Computed values

Q: What does r2SCAN meta-GGA give for In2GaAlSb4 [I-4, no. 82]?
A: The volume is 32.0 Å³/atom.